Relaxed structures from a DFT study of Ag on Si's site at the Frank partial of interstitial type in Si (Fd-3m)

They can include metastable forms and reference structures, such as a clean host or a free molecule. Learned potentials proposed many of the starting structures, and made any amorphous part.

The defect in the dipole's cell (AgSi623, charge +1), relaxed in r2SCAN:
624
Lattice="20.0514 -20.3168 -0.0005 20.2121 20.3168 -0.0013 0 0 15.3992" pbc="T T T"
Si 25.356 -12.398 0.017
Si 25.368 -10.053 0.049
Si 18.647 -9.761 0.018
Si 14.118 -9.163 0.007
Si 20.896 -9.011 0.035
Si 14.141 -6.771 0.043
Si 25.564 6.797 0.036
Si 18.799 9.016 0.035
Si 25.579 9.189 0.001
Si 21.047 9.77 0.014
Si 14.328 12.392 0.022
Si 27.658 -9.535 0.086
Si 27.652 -7.153 0.094
Si 20.926 -6.659 0.068
Si 29.935 -6.628 0.079
Si 23.204 -5.971 0.084
Si 16.376 -5.898 0.064
Si 29.929 -4.257 0.122
Si 23.261 -3.593 0.115
Si 16.394 -3.518 0.112
Si 25.544 -2.878 0.137
Si 11.806 -2.814 0.118
Si 18.675 -2.738 0.117
Si 21.051 2.749 0.115
Si 27.847 2.857 0.053
Si 23.328 3.531 0.104
Si 16.46 3.598 0.13
Si 23.334 5.913 0.057
Si 16.5 5.973 0.092
Si 9.775 6.553 0.124
Si 18.778 6.664 0.07
Si 12.046 7.125 0.109
Si 12.038 9.507 0.089
Si 14.324 10.045 0.054
Si 18.733 -0.366 0.182
Si 25.456 -0.442 0.156
Si 21.013 0.376 0.176
Si 14.172 2.887 0.16
Si 9.759 4.153 0.173
Si 27.633 0.398 0.309
Si 14.185 0.468 0.272
Si 11.922 -0.299 0.423
Si 8.294 -1.34 1.472
Si 6.006 -1.135 1.598
Si 31.19 1.293 1.583
Si 5.95 1.128 1.662
Si 33.513 1.136 1.688
Si 3.839 1.957 1.745
Si 37.788 1.974 1.748
Si 22.067 18.35 1.736
Si 19.727 -19.148 1.762
Si 17.549 -15.999 1.849
Si 6.382 -4.763 1.842
Si 8.503 -3.635 1.841
Si 35.729 -1.936 1.785
Si 33.587 -1.129 1.758
Si 31.143 3.633 1.849
Si 33.274 4.773 1.85
Si 22.121 16.009 1.838
Si 19.917 19.157 1.761
Si 24.113 -16.058 1.875
Si 19.745 -15.205 1.863
Si 26.438 -13.251 1.943
Si 13.068 -13.211 1.877
Si 19.747 -12.874 1.902
Si 15.255 -12.235 1.895
Si 21.983 -12.147 1.92
Si 15.274 -9.875 1.929
Si 10.81 -9.568 1.895
Si 17.503 -9.017 1.946
Si 10.86 -7.188 1.89
Si 33.307 -4.735 1.907
Si 35.602 -4.251 1.878
Si 6.361 4.738 1.901
Si 28.84 7.225 1.889
Si 22.196 9.031 1.941
Si 28.887 9.604 1.892
Si 24.421 9.895 1.922
Si 17.7 12.149 1.92
Si 24.428 12.252 1.887
Si 19.935 12.881 1.897
Si 13.245 13.249 1.948
Si 26.611 13.228 1.867
Si 19.926 15.213 1.858
Si 28.737 -10.447 2.019
Si 22.006 -9.812 1.956
Si 24.283 -9.191 1.977
Si 30.994 -7.518 2.022
Si 24.309 -6.83 2.002
Si 17.528 -6.654 1.984
Si 26.587 -6.215 2.018
Si 12.984 -6.03 1.971
Si 19.792 -5.878 1.998
Si 26.686 -3.817 2.028
Si 12.976 -3.594 2.033
Si 19.835 -3.513 2.036
Si 28.986 -3.264 2.041
Si 22.128 -2.783 2.046
Si 15.238 -2.737 2.043
Si 24.5 2.748 2.032
Si 19.895 3.526 2.035
Si 26.755 3.62 2.017
Si 19.922 5.89 1.998
Si 26.724 6.057 1.965
Si 13.111 6.196 2.039
Si 22.183 6.669 1.978
Si 15.392 6.819 2.014
Si 8.696 7.487 2.034
Si 15.41 9.182 1.981
Si 17.686 9.813 1.957
Si 10.961 10.421 2.019
Si 22.181 -0.406 2.11
Si 24.468 0.348 2.135
Si 17.587 0.418 2.112
Si 17.606 2.795 2.057
Si 10.794 3.149 2.133
Si 13.076 3.79 2.075
Ag 28.745 -0.805 2.162
Si 15.318 -0.343 2.17
Si 10.88 0.712 2.424
Si 8.825 -0.073 3.335
Si 5.022 -1.922 3.545
Si 30.641 0.149 3.573
Si 7.152 1.593 3.58
Si 34.614 1.932 3.573
Si 20.744 -18.343 3.689
Si 32.36 -1.566 3.691
Si 2.864 -1.157 3.651
Si 36.806 -1.148 3.676
Si 2.832 1.157 3.669
Si 36.773 1.169 3.658
Si 18.897 18.351 3.685
Si 20.823 -16 3.783
Si 23.043 -15.262 3.803
Si 16.451 -15.231 3.776
Si 16.425 -12.907 3.815
Si 23.073 -12.948 3.843
Si 18.64 -12.097 3.83
Si 11.961 -10.217 3.823
Si 9.71 -6.537 3.805
Si 5.177 -4.212 3.757
Si 9.73 -4.146 3.789
Si 32.227 -3.887 3.839
Si 7.44 3.88 3.823
Si 29.991 4.224 3.811
Si 34.489 4.229 3.764
Si 29.995 6.6 3.813
Si 32.128 7.738 3.807
Si 25.58 9.19 3.85
Si 27.74 10.258 3.818
Si 21.048 12.111 3.825
Si 27.786 12.623 3.797
Si 23.259 12.925 3.807
Si 16.609 12.952 3.841
Si 23.219 15.246 3.768
Si 16.628 15.268 3.801
Si 18.847 16.008 3.777
Si 25.356 -12.395 3.869
Si 25.37 -10.051 3.901
Si 18.653 -9.754 3.867
Si 27.659 -9.528 3.941
Si 14.122 -9.158 3.857
Si 20.904 -9.002 3.884
Si 27.654 -7.144 3.946
Si 14.143 -6.767 3.892
Si 20.941 -6.648 3.918
Si 23.225 -5.958 3.93
Si 16.378 -5.895 3.912
Si 23.336 3.531 3.944
Si 23.336 5.913 3.904
Si 16.499 5.974 3.941
Si 18.778 6.665 3.919
Si 25.566 6.799 3.884
Si 18.799 9.016 3.884
Si 12.037 9.508 3.944
Si 21.047 9.77 3.863
Si 14.323 10.046 3.905
Si 14.329 12.392 3.872
Si 29.93 -6.6 3.975
Si 29.921 -4.217 3.978
Si 23.3 -3.576 3.956
Si 16.397 -3.516 3.96
Si 25.612 -2.887 3.956
Si 11.805 -2.814 3.968
Si 18.679 -2.737 3.963
Si 25.787 -0.463 4.007
Si 18.738 -0.366 4.026
Si 21.022 0.376 4.014
Si 21.057 2.749 3.96
Si 14.172 2.888 4.009
Si 27.95 2.916 3.983
Si 16.46 3.598 3.978
Si 9.758 4.154 4.024
Si 9.774 6.553 3.975
Si 12.044 7.127 3.961
Si 14.184 0.468 4.121
Si 11.92 -0.298 4.273
Si 28.162 0.449 4.277
Si 8.29 -1.34 5.322
Si 6.002 -1.135 5.447
Si 31.441 1.421 5.428
Si 33.695 -1.119 5.541
Si 5.947 1.128 5.511
Si 33.707 1.148 5.51
Si 19.726 -19.146 5.61
Si 35.808 -1.951 5.601
Si 3.835 1.956 5.594
Si 37.789 1.978 5.594
Si 22.065 18.353 5.585
Si 19.913 19.158 5.606
Si 24.112 -16.059 5.725
Si 17.549 -15.995 5.695
Si 19.747 -15.202 5.711
Si 13.089 -13.187 5.731
Si 15.271 -12.22 5.746
Si 10.811 -9.565 5.747
Si 10.86 -7.187 5.741
Si 6.381 -4.762 5.691
Si 35.616 -4.256 5.727
Si 8.502 -3.635 5.691
Si 31.201 3.71 5.726
Si 33.32 4.807 5.71
Si 28.839 7.235 5.747
Si 28.887 9.611 5.747
Si 24.427 12.253 5.735
Si 19.935 12.883 5.745
Si 26.611 13.228 5.716
Si 19.926 15.214 5.706
Si 22.121 16.011 5.685
Si 26.439 -13.252 5.794
Si 19.75 -12.87 5.751
Si 21.986 -12.141 5.77
Si 15.281 -9.864 5.779
Si 22.013 -9.805 5.806
Si 24.29 -9.177 5.827
Si 17.509 -9.01 5.796
Si 17.533 -6.648 5.832
Si 12.984 -6.029 5.82
Si 19.798 -5.873 5.845
Si 33.32 -4.739 5.758
Si 6.359 4.738 5.752
Si 19.922 5.89 5.845
Si 26.719 6.078 5.822
Si 22.183 6.669 5.824
Si 22.196 9.031 5.79
Si 15.41 9.183 5.831
Si 17.685 9.814 5.806
Si 24.421 9.896 5.77
Si 17.701 12.15 5.768
Si 13.249 13.248 5.799
Si 28.739 -10.446 5.871
Si 31 -7.521 5.883
Si 24.32 -6.812 5.855
Si 26.602 -6.197 5.876
Si 26.651 -3.786 5.903
Si 12.976 -3.594 5.882
Si 19.844 -3.508 5.878
Si 28.926 -3.14 5.943
Si 22.143 -2.781 5.881
Si 15.239 -2.738 5.891
Si 22.227 -0.404 5.91
Si 24.544 0.348 5.917
Si 17.608 2.794 5.903
Si 24.504 2.752 5.869
Si 19.897 3.526 5.879
Si 26.741 3.65 5.883
Si 13.074 3.79 5.925
Si 13.11 6.196 5.89
Si 15.391 6.819 5.863
Si 8.695 7.489 5.886
Si 10.962 10.42 5.877
Si 15.319 -0.344 6.016
Si 17.589 0.418 5.954
Si 10.793 3.149 5.983
Si 28.862 -0.68 6.323
Si 10.875 0.712 6.273
Si 8.819 -0.072 7.186
Si 30.888 0.104 7.258
Si 5.02 -1.921 7.395
Si 7.144 1.593 7.432
Si 20.742 -18.343 7.54
Si 32.544 -1.575 7.487
Si 2.861 -1.157 7.501
Si 36.815 -1.146 7.526
Si 2.83 1.157 7.52
Si 36.81 1.17 7.526
Si 34.664 1.945 7.453
Si 18.904 18.352 7.538
Si 20.822 -16 7.632
Si 16.467 -15.225 7.631
Si 5.177 -4.211 7.606
Si 9.729 -4.145 7.639
Si 34.512 4.239 7.626
Si 27.784 12.627 7.648
Si 23.219 15.249 7.616
Si 18.854 16.009 7.629
Si 23.042 -15.262 7.652
Si 16.433 -12.902 7.667
Si 23.075 -12.947 7.692
Si 25.357 -12.391 7.718
Si 18.645 -12.095 7.681
Si 11.959 -10.222 7.674
Si 18.654 -9.754 7.718
Si 14.121 -9.159 7.707
Si 20.902 -9.005 7.734
Si 14.143 -6.768 7.742
Si 9.71 -6.535 7.656
Si 32.25 -3.869 7.679
Si 7.44 3.878 7.673
Si 29.962 4.195 7.661
Si 29.984 6.582 7.667
Si 25.56 6.808 7.739
Si 32.124 7.73 7.658
Si 18.799 9.016 7.732
Si 25.576 9.197 7.702
Si 21.046 9.771 7.71
Si 27.738 10.263 7.671
Si 21.048 12.112 7.673
Si 14.334 12.391 7.722
Si 23.258 12.928 7.654
Si 16.613 12.951 7.693
Si 16.637 15.267 7.654
Si 25.374 -10.046 7.75
Si 27.661 -9.52 7.79
Si 27.659 -7.135 7.8
Si 20.932 -6.653 7.768
Si 29.925 -6.556 7.811
Si 23.212 -5.965 7.783
Si 16.379 -5.895 7.761
Si 29.935 -4.152 7.849
Si 23.263 -3.587 7.815
Si 16.398 -3.516 7.806
Si 25.551 -2.88 7.834
Si 11.805 -2.814 7.817
Si 18.681 -2.737 7.806
Si 21.044 0.375 7.835
Si 21.055 2.748 7.804
Si 27.899 2.849 7.817
Si 23.332 3.526 7.788
Si 16.458 3.597 7.824
Si 23.335 5.911 7.751
Si 16.499 5.973 7.789
Si 9.775 6.552 7.825
Si 18.777 6.665 7.766
Si 12.044 7.125 7.813
Si 12.039 9.507 7.797
Si 14.324 10.045 7.755
Si 25.549 -0.454 7.938
Si 18.752 -0.366 7.857
Si 14.171 2.885 7.856
Si 9.757 4.154 7.874
Si 14.18 0.466 7.965
Si 11.918 -0.3 8.12
Si 27.796 0.323 8.139
Si 8.285 -1.34 9.173
Si 31.394 1.368 9.231
Si 5.996 -1.136 9.3
Si 33.733 -1.11 9.418
Si 5.94 1.127 9.364
Si 33.676 1.155 9.353
Si 3.826 1.955 9.449
Si 22.067 18.352 9.438
Si 19.739 -19.147 9.47
Si 6.38 -4.76 9.543
Si 8.502 -3.634 9.541
Si 35.837 -1.949 9.465
Si 37.807 1.979 9.462
Si 22.124 16.01 9.537
Si 19.916 19.158 9.462
Si 24.11 -16.061 9.575
Si 17.557 -15.995 9.551
Si 19.751 -15.203 9.564
Si 26.439 -13.252 9.642
Si 13.083 -13.199 9.58
Si 19.752 -12.871 9.602
Si 15.266 -12.227 9.595
Si 21.987 -12.142 9.62
Si 15.277 -9.87 9.629
Si 10.81 -9.568 9.596
Si 17.505 -9.015 9.645
Si 10.86 -7.188 9.59
Si 33.324 -4.735 9.605
Si 35.621 -4.252 9.576
Si 31.188 3.669 9.559
Si 6.357 4.738 9.6
Si 33.307 4.791 9.557
Si 28.834 7.23 9.596
Si 22.193 9.033 9.637
Si 28.885 9.608 9.596
Si 24.415 9.905 9.619
Si 17.705 12.148 9.618
Si 24.424 12.26 9.585
Si 19.938 12.882 9.596
Si 26.609 13.231 9.568
Si 13.252 13.253 9.645
Si 19.931 15.213 9.557
Si 28.74 -10.444 9.718
Si 22.011 -9.807 9.656
Si 24.287 -9.18 9.676
Si 30.998 -7.495 9.724
Si 24.312 -6.816 9.706
Si 17.526 -6.654 9.683
Si 26.593 -6.199 9.727
Si 12.984 -6.03 9.669
Si 19.788 -5.879 9.696
Si 12.976 -3.595 9.731
Si 19.824 -3.516 9.732
Si 22.111 -2.786 9.741
Si 15.239 -2.738 9.738
Si 17.603 2.794 9.749
Si 24.472 2.754 9.729
Si 19.89 3.525 9.724
Si 26.727 3.625 9.725
Si 19.918 5.89 9.692
Si 26.714 6.064 9.665
Si 13.114 6.19 9.737
Si 22.178 6.67 9.67
Si 15.393 6.816 9.712
Si 8.695 7.491 9.734
Si 15.414 9.18 9.679
Si 17.688 9.812 9.656
Si 10.958 10.437 9.718
Si 26.629 -3.79 9.757
Si 28.907 -3.146 9.813
Si 22.135 -0.408 9.791
Si 17.586 0.418 9.789
Si 24.397 0.355 9.827
Si 10.795 3.147 9.831
Si 13.077 3.786 9.774
Si 15.318 -0.344 9.857
Si 28.813 -0.704 10.116
Si 10.88 0.71 10.122
Si 8.824 -0.072 11.033
Si 30.842 0.087 11.08
Si 5.013 -1.921 11.249
Si 32.516 -1.58 11.324
Si 7.15 1.592 11.278
Si 34.636 1.937 11.305
Si 20.735 -18.345 11.408
Si 2.853 -1.158 11.36
Si 36.825 -1.145 11.393
Si 2.825 1.156 11.38
Si 36.791 1.17 11.376
Si 18.911 18.352 11.398
Si 20.822 -16.001 11.486
Si 23.042 -15.263 11.503
Si 16.46 -15.23 11.481
Si 16.428 -12.907 11.517
Si 23.074 -12.948 11.542
Si 18.64 -12.099 11.53
Si 11.957 -10.227 11.523
Si 9.71 -6.535 11.504
Si 5.176 -4.211 11.459
Si 9.731 -4.145 11.488
Si 32.245 -3.876 11.525
Si 7.44 3.879 11.521
Si 29.955 4.176 11.498
Si 34.502 4.232 11.476
Si 29.984 6.567 11.509
Si 32.12 7.724 11.505
Si 25.573 9.202 11.544
Si 27.737 10.263 11.518
Si 21.048 12.111 11.526
Si 27.785 12.627 11.497
Si 16.616 12.95 11.54
Si 23.258 12.927 11.509
Si 23.218 15.249 11.471
Si 16.639 15.266 11.502
Si 18.855 16.008 11.479
Si 25.356 -12.393 11.567
Si 25.372 -10.048 11.6
Si 18.649 -9.758 11.568
Si 27.66 -9.523 11.638
Si 14.118 -9.163 11.556
Si 20.898 -9.009 11.584
Si 27.654 -7.138 11.649
Si 14.139 -6.771 11.592
Si 20.925 -6.658 11.618
Si 23.204 -5.97 11.634
Si 16.373 -5.899 11.611
Si 23.306 3.539 11.64
Si 23.324 5.92 11.6
Si 16.501 5.972 11.64
Si 18.779 6.663 11.618
Si 25.549 6.815 11.575
Si 18.8 9.015 11.584
Si 12.041 9.502 11.632
Si 21.047 9.769 11.563
Si 14.326 10.043 11.601
Si 14.337 12.389 11.567
Si 29.921 -6.559 11.661
Si 29.928 -4.154 11.713
Si 23.247 -3.593 11.666
Si 16.39 -3.52 11.658
Si 25.531 -2.884 11.688
Si 11.808 -2.814 11.667
Si 18.667 -2.74 11.661
Si 18.703 -0.368 11.713
Si 20.966 0.377 11.696
Si 21.033 2.75 11.655
Si 27.884 2.836 11.658
Si 14.174 2.885 11.707
Si 16.462 3.596 11.677
Si 9.758 4.152 11.721
Si 9.776 6.551 11.672
Si 12.046 7.122 11.655
Si 25.511 -0.458 11.782
Si 14.191 0.466 11.817
Si 11.926 -0.299 11.97
Si 27.769 0.303 11.951
Si 8.292 -1.34 13.02
Si 6.004 -1.135 13.147
Si 31.348 1.347 13.081
Si 5.951 1.128 13.212
Si 33.633 1.146 13.201
Si 19.707 -19.147 13.331
Si 35.807 -1.948 13.313
Si 33.693 -1.12 13.272
Si 3.84 1.956 13.296
Si 37.764 1.972 13.328
Si 22.056 18.353 13.299
Si 19.901 19.157 13.33
Si 24.113 -16.059 13.425
Si 17.546 -16 13.403
Si 19.744 -15.207 13.415
Si 13.078 -13.206 13.429
Si 15.26 -12.232 13.445
Si 10.809 -9.569 13.444
Si 10.86 -7.189 13.44
Si 6.382 -4.762 13.392
Si 33.326 -4.743 13.449
Si 35.619 -4.256 13.423
Si 8.503 -3.635 13.39
Si 31.176 3.654 13.401
Si 6.361 4.737 13.45
Si 33.295 4.782 13.405
Si 28.832 7.224 13.437
Si 28.885 9.604 13.442
Si 24.427 12.253 13.437
Si 19.935 12.882 13.448
Si 26.61 13.229 13.417
Si 19.926 15.214 13.411
Si 22.12 16.011 13.39
Si 26.438 -13.253 13.491
Si 19.746 -12.875 13.452
Si 21.982 -12.146 13.47
Si 15.274 -9.874 13.478
Si 22.007 -9.811 13.506
Si 24.283 -9.185 13.526
Si 17.502 -9.018 13.495
Si 17.522 -6.657 13.533
Si 12.983 -6.031 13.52
Si 19.783 -5.883 13.547
Si 26.699 3.656 13.544
Si 19.92 5.89 13.547
Si 26.703 6.079 13.496
Si 22.18 6.669 13.528
Si 22.195 9.031 13.491
Si 15.411 9.182 13.53
Si 17.686 9.813 13.507
Si 24.42 9.896 13.472
Si 17.701 12.15 13.471
Si 13.253 13.243 13.489
Si 28.738 -10.45 13.565
Si 31.005 -7.535 13.552
Si 24.306 -6.822 13.556
Si 26.587 -6.207 13.576
Si 26.618 -3.799 13.603
Si 12.975 -3.595 13.583
Si 19.819 -3.52 13.584
Si 22.104 -2.79 13.595
Si 15.238 -2.738 13.593
Si 22.089 -0.412 13.621
Si 24.326 0.358 13.643
Si 17.605 2.794 13.606
Si 24.454 2.757 13.566
Si 19.892 3.526 13.586
Si 13.077 3.789 13.623
Si 13.112 6.195 13.586
Si 15.393 6.818 13.562
Si 8.696 7.486 13.581
Si 10.964 10.41 13.555
Si 28.89 -3.152 13.672
Si 15.317 -0.344 13.719
Si 17.585 0.418 13.661
Si 10.795 3.148 13.681
Si 28.745 -0.695 13.958
Si 10.883 0.711 13.971
Si 8.826 -0.074 14.883
Si 30.77 0.063 14.933
Si 5.025 -1.922 15.095
Si 7.154 1.593 15.129
Si 20.747 -18.343 15.244
Si 32.46 -1.593 15.176
Si 2.868 -1.158 15.204
Si 2.835 1.157 15.221
Si 36.726 1.166 15.242
Si 34.551 1.915 15.185
Si 20.822 -16 15.334
Si 16.447 -15.238 15.331
Si 5.177 -4.212 15.308
Si 9.731 -4.145 15.339
Si 36.769 -1.151 15.26
Si 29.937 4.17 15.334
Si 34.486 4.22 15.328
Si 27.785 12.623 15.346
Si 23.219 15.246 15.319
Si 18.846 16.009 15.331
Si 18.87 18.355 15.258
Si 23.043 -15.263 15.352
Si 16.42 -12.913 15.367
Si 23.072 -12.949 15.391
Si 18.635 -12.103 15.38
Si 11.956 -10.227 15.371
Si 9.71 -6.536 15.354
Si 32.233 -3.9 15.362
Si 7.441 3.88 15.371
Si 29.983 6.564 15.353
Si 32.115 7.724 15.352
Si 27.739 10.258 15.367
Si 21.048 12.111 15.375
Si 23.26 12.925 15.357
Si 16.609 12.953 15.394
Si 16.628 15.27 15.357
